Simulation summary

Within r²SCAN, the (31-1) surface of Rh3Bi4 (space group C2/m) is found to have a γ_surf of 0.63 J/m^2.

Within r²SCAN, the (11-21) surface of La3Mg3Ni2Cu (space group P-62m) (no spin) is found to have a γ_surf of 0.93 J/m^2.